First-principles data

crystal; symmetry; functional; result
C12H4Cl8CrN2; C2/c; r²SCAN+rVV10; "mean Bader charge (Cr) 1.79 e; mean Bader charge (C) 0.17 e; mean Bader charge (N) -1.06 e; mean Bader charge (H) 0.12 e; mean Bader charge (Cl) -0.27 e"
YScIrO6; P-31c; r²SCAN; electron effective mass 1.40 m_e
W2C (tungsten semicarbide); Pnnm; r²SCAN; bulk modulus 352 GPa
WCoNi2; Cmcm; r²SCAN with spin–orbit coupling; "orbital moments (spins along a, W) -0.011 μB; orbital moments (spins along a, Co) 0.037 μB; orbital moments (spins along a, Ni) 0.006 μB; orbital moments (spins along b, W) -0.005 μB; orbital moments (spins along b, Co) 0.075 μB; orbital moments (spins along b, Ni) 0.010 μB"